Calculated properties

Cu2ZnSnS2Te2 in Fmm2 by N12 → average volume per atom 24 Å3/atom
Sr2Ir in Fm-3m by OFR2 → average volume per atom 31 Å3/atom
LaMn2Ge2N in Cmmm, biaxially strained by -2% in the (001) plane by PBEsol → average volume per atom 14 Å3/atom
Cu2CrS4 in I-42m by rVV10 → average volume per atom 20 Å3/atom
Nb2CrFe in Fm-3m by HSE06 → average volume per atom 14 Å3/atom
VGa in Cmmm by LAK → average volume per atom 14 Å3/atom
Ta6NiPt3 in Amm2, biaxially strained by +0.75% in the (100) plane by HSE06 → average volume per atom 17 Å3/atom
NaIn2GaI4 in P2/m, -0.75% uniaxial strain parallel to [001] by r2SCAN → average volume per atom 39 Å3/atom
germanium carbide in R-3m, biaxially strained by +3% in the (10-10) plane by PBEsol → average volume per atom 13 Å3/atom
ZrIr2Ga in I4/mmm by LDA → average volume per atom 15 Å3/atom
MgCu2SiTe4 in I-42m by optB88-vdW → average volume per atom 29 Å3/atom
RuGe2 in C2/m, -1% uniaxial strain parallel to [100] by r2SCAN+rVV10 → average volume per atom 15 Å3/atom